DFT results

Crystal	Symmetry	System	Theory	Remark	Result
orthorhombic Sc₂InAlN₄	#65	Ca atom occupying a Sc lattice site (Ca_Sc), 1 in 8	HSE06	-	substitution energy 4.64 eV
rhombohedral BaLa₂Pt (11-20) surface	#166	6.3 Å film	optB88-vdW	-	N(E) within ~0.2 eV of EF 1.644 states/eV per atom
tetragonal Ca₂Pt₄CuGe₃	#115	neutral Cu on the Ge site (Cu_Ge) (4-fold site), 30-atom cell	HSE06	-	N(E) within ~0.4 eV of EF 0.372 states/eV per atom
tetragonal Nb₂Fe (100) surface	#139	4.7 Å film	HSE06	doubtful: it includes the strain energy of another functional's geometry	γ_surf 2.39 J/m^2
Cs3RbNa2As2	P3m1	(11-20) surface, 5.4 Å film	HSE06	-	conduction band minimum below the vacuum level 1.61 eV
tetragonal La₄AsTe₇	#115	neutral Te vacancy (V_Te) (site 3 of 5), 24-atom cell, from the pure elements	PBEsol	doubtful	formation enthalpy 0.38 eV
monoclinic NbMoAl₆	#12	Ta atom occupying a Nb lattice site (Ta_Nb), 1 in 4	PBEsol+DMFT	-	largest long-lived d-shell local moment in the paramagnetic state 0.414 μB; maximum short-time (τ = 0) d-shell moment 1.752 μB
monoclinic Mo₄Co₄GeSi₃	#5	Ga atom occupying a Si lattice site (Ga_Si) (site 1 of 2), 1 in 9	PBEsol	-	N(E) within ~0.4 eV of EF 0.727 states/eV per atom
tetragonal SrCuGaSi₂ (100) surface	#119	4.3 Å film	HSEsol	doubtful: it includes the strain energy of another functional's geometry	γ_surf 1.02 J/m^2
L10 PtMn	-	Si atom occupying a Pt lattice site (Si_Pt), 1 in 16	HSE06	-	M_tot per cell 0.000 μB
monoclinic Ba₂Ti₃Se₈ (110) surface	#12	19.8 Å film	sX-LDA	-	calculated direct gap Eg,dir 1.400 eV
TiPd2	I4/mmm	In substituting for Ti, 1 in 9	r2SCAN+D3(BJ)-ATM	-	substitution energy 0.54 eV
monoclinic HfTi₃VN₅	#8	neutral H in an interstitial position (Hᵢ), 30-atom cell	mBEEF	-	N(E) within ~0.4 eV of EF 0.381 states/eV per atom
tetragonal Ag₅Al₂	#139	-	HSE06	doubtful: it includes the strain energy of another functional's geometry	formation enthalpy -0.04 eV atom⁻¹
monoclinic InCuHfSe₃	#11	-	PBEsol	-	atomic volume 23.1 A^3/atom
trigonal Sn₂Pt₂S₃Se₅	#156	neutral Pt vacancy (V_Pt) (next to 6 Se), 48-atom cell, from the pure elements	r2SCAN+rVV10	-	formation enthalpy 4.03 eV